Calculated properties

crystal & space group & case & functional & result \\
\hline
BaPtSi & P2$_1$3, no. 198 & - & rVV10 & density of electronic states g(E) within roughly 0.4 eV on either side of the Fermi level 0.288 states/eV per atom \\
w-BN & P6$_3$mc, no. 186 & +2.4% equibiaxial strain in (0001) & DFT (PBE) & minimum optical phonon frequency ω$_{min}$ at the Γ point (imaginary modes negative) 468.9 cm-1 \\
CdSnO3 & R32 & +1.5% biaxial strain in the (0001) plane & MACE-MPA-0 (machine-learned potential) & atomic volume 14 Å^3/atom \\
Pb$_2$BiNbO$_6$ & P4/mmm, no. 123 & - & DFT (PBE) & density of electronic states g(E) within roughly 0.2 eV on either side of the Fermi level 0.186 states/eV per atom \\
In$_3$AlSb$_3$As & Pmmm, no. 47 & +1.6% axial strain in the [100] direction & DFT (PBE) & unit-cell edge length a 4.114 angstrom; cell parameter along the b axis 5.894 angstrom; unit-cell parameter c 8.755 angstrom; density 6.349 g/cm³; average nearest-neighbour interatomic distance 2.878 angstrom; shortest Al nearest-neighbour distance 2.851 angstrom \\
La$_4$Zr$_3$O$_{12}$ & R$\bar{3}$, no. 148 & - & MACE-MPA-0 (machine-learned potential) & Hill-averaged shear modulus G$_H$ 66.93 GPa; polycrystalline Young's modulus (Hill) 172.5 GPa; stiffness matrix element C11 277.8 GPa; stiffness matrix element C12 132.6 GPa; stiffness matrix element C13 86.67 GPa; stiffness matrix element C33 145.1 GPa \\
NaLi$_3$C$_2$O$_6$ & C2/m, no. 12 & at 4 gigapascals & GLLB-SC & calculated lowest direct bandgap 8.002 eV \\
TaGe & P6$_3$/mmc, no. 194 & - & SCAN & atomic volume 21 Å^3/atom \\